First-principles data

Sc5SbS4(0 0 1) surface (Immm), terminated by half a layer of ScSb over S by r2SCAN meta-GGA => E_vac − EF 4.1 eV
CaCu0.5Au0.5In2 (Cmcm), random alloy by r2SCAN meta-GGA => avg. NN spacing (Ca–Au) 3.19 Å, avg. NN spacing (Ca–Cu) 3.19 Å, avg. NN spacing (Au–In) 2.85 Å, avg. NN spacing (Cu–In) 2.76 Å
ordered Cd0.125Zn0.875Se (F-43m), Se-on-Zn antisite defect, Wyckoff site 24g, x = 0.0, y = 0.25, z = 0.25, growth conditions minimizing the defect's E_form by r2SCAN with HSE06 band edges (remark: further charges may be stable) => defect formation enthalpy with the Fermi energy at midgap 1.59 eV
Zn3InGaO6 (R3m), vacancy on the O sublattice, 3a position (0, 0, 0.35), optimal growth conditions for forming this defect by r2SCAN with HSE06 band edges => defect formation enthalpy with the Fermi energy at midgap -0.44 eV